Simulation summary

| compound | space group | theory | V/N [Å^3/atom] |
|---|---|---|---|
| Mo4W3Al | Pmmm | optB86b-vdW | 15.6 |